DFT results

Mg4Cu4SnSb3 (space group P-43m) by GGA-PBEsol -> formation energy -0.27 eV per atom
AuCdCuZn (space group F-43m) by SCAN+rVV10 (remark: doubtful: it includes the strain energy of another functional's geometry) -> formation energy -0.10 eV per atom